Calculated properties

tin mercury selenide (Sn$_{5}$HgSe$_{6}$) (#12) / HSE12s / density of electronic states g(E) within roughly 0.4 eV on either side of the Fermi level: 0.169 states/eV per atom
rhodium gallium antimonide (RhGaSb) (#216), $\mathrm{Al_{Sb}}$ center, 1 out of 8 / PBEsol / density of electronic states g(E) within roughly 0.4 eV on either side of the Fermi level: 0.448 states/eV per atom